Within r2SCAN and r2SCAN+rVV10, InGaAsP (R3m) is found to have an electronic permittivity of 11.2, an ionic permittivity of 2.72, a refractive index of 3.35, a birefringence of 0.032, a reflectance below the gap of 0.292 and an electronic polarisability of 17.7 Å³ per formula unit.
Within HSE06 hybrid DFT, pyrochlore Ce2Zr2O7 is found to have an electronic permittivity of 4.22, a refractive index of 2.06, a birefringence of 0.000, a reflectance below the gap of 0.119 and an electronic polarisability of 19.2 Å³ per formula unit.
InSe3 (No. 1) was studied in r2SCAN and r2SCAN+rVV10, where its electronic permittivity equals 8.09, its ionic permittivity equals 4.04, its refractive index equals 2.85, its birefringence equals 0.424, its reflectance below the gap equals 0.230 and its electronic polarisability equals 19.4 Å³ per formula unit.
Sr12Al14O33 (No. 82) was studied in HSE06 hybrid DFT, where its electronic permittivity equals 2.60, its refractive index equals 1.61, its birefringence equals 0.010, its reflectance below the gap equals 0.055 and its electronic polarisability equals 77.7 Å³ per formula unit.
Within HSE06 hybrid DFT, La2P3N7 (No. 15) is found to have an electronic permittivity of 4.93, a refractive index of 2.22, a birefringence of 0.056, a reflectance below the gap of 0.143 and an electronic polarisability of 20.1 Å³ per formula unit.
orthorhombic-I ZrO2 (Pbca) was studied in r2SCAN meta-GGA, where its electronic permittivity equals 4.88, its ionic permittivity equals 15.8, its refractive index equals 2.21, its birefringence equals 0.077, its reflectance below the gap equals 0.142 and its electronic polarisability equals 4.77 Å³ per formula unit. Experimentally, ZrO2 (baddeleyite, P21/c) has a size of the birefringence of 0.07 (greatest minus least index). Experimentally, ZrO2 (phase not stated) has an electronic permittivity of 4.8 (refractive index squared) and a refractive index of 2.1 (at 633 nm).
Within HSE06 hybrid DFT, OsSbTe (No. 14) is found to have an electronic permittivity of 15.9, a refractive index of 3.99, a birefringence of 0.169, a reflectance below the gap of 0.359 and an electronic polarisability of 13.4 Å³ per formula unit.
Sr6GaN5 (No. 193) was studied in r2SCAN meta-GGA, where its electronic permittivity equals 5.38, its ionic permittivity equals 9.06, its refractive index equals 2.32, its birefringence equals 0.142, its reflectance below the gap equals 0.158 and its electronic polarisability equals 35.5 Å³ per formula unit.